rev-vdW-DF2//r²SCAN+rVV10 gives the etch step (*O)3Si(OH) + HF(g) + HF(g) → (*O)2SiF(OH) + *OH + HF(g) (HF breaking the Si-O back bond, with a second HF as the proton's relay) on a-SiO2 with 2.1 OSiMe3/nm² and 2.1 OH/nm² (four-coordinate Si site, Si-O = 1.60/1.61/1.62/1.65 Å in the initial state, 1.60 Å bond dissociates, 1.45 nm² periodic cell) (remark: r2SCAN+rVV10 missed its lab check on barriers; a higher saddle may lie on the way; one patch of a glass that a learned potential made; one site of one small amorphous model) a reaction barrier measured from the adsorbed initial state of 1.39 eV, a transition state energy ETS referenced to the free reactants of 0.35 eV and a ΔE‡_rev (adsorbed products → TS) of 0.26 eV.

HSE06-D3(BJ)//r²SCAN+rVV10 with a ωB97M-V cluster correction gives the reaction N-H* + Ge(OEt)4 → N-Ge(OEt)3* + EtOH (first ligand exchange) on (0001)-oriented beta-Si3N4 with surface concentrations of 6.0 NH2/nm2 and 6.0 NH/nm2 (slab area 1.50 nm² per cell) (remark: r2SCAN+rVV10 missed its lab check on barriers) a ΔE‡ relative to the adsorbed reactants of 0.69 eV, a transition state energy ETS referenced to the non-interacting reactants of -0.21 eV, a ΔE‡_rev (adsorbed products → TS) of 0.70 eV and an effective barrier with desorption included (largest climb from any state to a later one along the reaction path) of 0.69 eV.

RPBE//r²SCAN+rVV10 predicts that the etch step (*Ge)(*GeH)Ge(OH)2 + H2O(g) + H2O(g) → (*GeH)Ge(OH)3 + *GeH + H2O(g) (H2O breaking the Ge-Ge back bond, with a second H2O as the proton's relay; once the site has reacted with 1 H2O) on Ge(110), with one H on each top Ge atom (1.36 nm² cell) (remark: r2SCAN+rVV10 missed its lab check on barriers) has a reaction barrier measured from the adsorbed initial state of 0.82 eV, a transition state energy ETS referenced to the free reactants of 0.40 eV and a ΔE‡_rev (adsorbed products → TS) of 0.68 eV.